DFT results

Formula, Theory, Remark, Result
film of hexagonal YB₂(112̄0) on hexagonal NdGa₂(101̄2), r2SCAN+rVV10, -, W_sep 2.22 J/m2; minimum interfacial distance 2.00 Å; Φ(YB₂) − Φ(NdGa₂) -1.19 eV
film of NiAs-type RhTe(101̄0) on hexagonal Si₃N₄(101̄0), r2SCAN+rVV10, this method failed a lab check: work of separation, W_sep 1.11 J/m2